formula  symmetry  case  method  remark  result  measured
PbZnS2  Pmn21  -  SevenNet-l3i5 (machine-learned potential)  -  frequency of the lowest Γ-point optical mode (negative values denote imaginary frequencies) 28.89 cm-1  -
AgZnGaS3  Cm  -  vdW-DF3-opt1  doubtful  hole conductivity effective mass (directional harmonic mean) 1.069 m_e  -
Zr2CoSi2  C2/m  -0.8% uniaxial strain along [010]  PET-MAD-S 1.6 (machine-learned potential)  -  average volume per atom 15.9 Å³ per atom  -
eta-Ti3N2  -  at 20 GPa  mBEEF  -  calculated bandgap 0.00 eV  -
Zr3Zn2In  P4/mmm  -  r2SCAN meta-GGA  -  DOS near EF (about ±0.4 eV) 0.781 states/eV per atom  -
TiCu2  P6/mmm  -  DFT-LDA  -  elastic modulus C13 92.18 GPa; elastic modulus C33 284.8 GPa; elastic modulus C44 45.15 GPa; polycrystalline Poisson's ratio ν (Hill average) 0.322; longitudinal sound velocity vl (polycrystalline) 5.758 km/s; isotropic aggregate VS 2.949 km/s  -
InAl3N3As  R3m  +0.75% biaxial strain in the (0001) plane  r2SCAN meta-GGA  -  perpendicular strain ε⊥ along the (0001) normal -0.463 %  -
AlGaSe2  Cm  -  rVV10  -  calculated bandgap 1.22 eV  -
CaZrIr2  P4/mmm  -  AM05  -  E_form -0.55 eV per atom  -
β-gold monoselenide  -  +0.5% uniaxial strain along [001]  HSE06+D3(BJ)  -  total energy per atom referenced to zero strain 0.055 meV atom⁻¹; axial stress under uniaxial loading (tensile positive) 0.143 GPa  -
Mg4S2SeTe  Cm  -  DFT (PBEsol)  -  calculated bandgap 1.88 eV  -
Ni3Co2Cu  P-3m1  on the lattice of Ti3Co2Cu  DFT (PBEsol)  without LO-TO splitting  highest phonon wavenumber at q = 0 (without LO–TO splitting) 175 cm-1  -
Cd3In2GaP3Se3  Cm  at 2 GPa  MACE-MPA-0+D3(BJ) (machine-learned potential)  without LO-TO splitting  highest phonon wavenumber at q = 0 (without LO–TO splitting) 351 cm-1  -
ScBiSbInO6  R3  at 2 GPa  DFT-LDA  -  calculated bandgap 2.45 eV  -
LaLuCu2O2Te2  P4mm  -  PBEsol+U  -  bulk modulus B 79 GPa  -
La3YO4Br2I2  I4mm  -  rVV10  -  calculated bandgap 3.23 eV  -
Zr4CP3  Pm-3m  -  MS0  -  E_form -1.08 eV per atom  -
NiPt3  Pm-3m  on the lattice of TaPt3  r²SCAN+rVV10  -  calculated bandgap 0.00 eV  -
CdHg4S3Te2  Cm  -  SG4  -  E_form -0.16 eV per atom  -
V2Mn3  I4/mmm  -  PBEsol+SOC  -  DOS near EF (about ±0.2 eV) 1.118 states/eV per atom  -
VB2 (vanadium diboride)  R-3m  -1.6% uniaxial strain along [0001]  rSCAN  -  calculated bandgap 0.00 eV  unstrained VB2 (phase not stated): band gap 0 eV (metallic, no gap)
ScInN2  P-4m2  -0.75% uniaxial strain along [001]  HSE06 hybrid DFT  -  calculated bandgap 2.32 eV  -
Rb4Au4Se2TeS  Imm2  at 2 GPa  HSE06 hybrid DFT  -  calculated bandgap 2.55 eV  -
Lu2Sc3AgSe8  R3m  -  r2SCAN meta-GGA  -  E_form -1.78 eV per atom  -